Computed values

Task: estimate the DFT-r2SCAN result for tetragonal Sr2Pd4GeBi3 (P-4m2, No. 115).
Answer: Ge NQCC (absolute value) 36.6 MHz and Ge NQR frequency ν_NQR (highest line) 6.11 MHz

Task: estimate the DFT-r2SCAN result for BaCaZn3 (Cmcm).
Answer: Ca NQCC (absolute value) 0.551 MHz and Ca NQR frequency ν_NQR (highest line) 0.113 MHz